DFT results

Q: What does GGA-PBE give for BiMn2CuTe4 (space group Cm)?
A: The shortest Bi–neighbor distance in the first coordination shell is 2.986 Å and the longest Bi bond length in the first coordination shell is 3.123 Å.

Task: estimate the GGA-PBEsol result for Ni3Sn2Bi2 (space group Cm).
Answer: shortest Bi–neighbor distance in the first coordination shell 2.644 Å and longest Bi bond length in the first coordination shell 2.808 Å

Q: What does GGA-PBE give for BiNaO2 (space group C2/c)?
A: The shortest Bi–neighbor distance in the first coordination shell is 2.140 Å and the longest Bi bond length in the first coordination shell is 2.391 Å.

Task: estimate the GGA-PBE result for Sb4Bi3Br3 (space group C2/m).
Answer: shortest Bi–neighbor distance in the first coordination shell 2.838 Å and longest Bi bond length in the first coordination shell 3.235 Å

Q: What does PBE+D3(BJ) give for beta-BiI (space group C2/m)?
A: The shortest Bi–neighbor distance in the first coordination shell is 3.038 Å and the longest Bi bond length in the first coordination shell is 3.127 Å.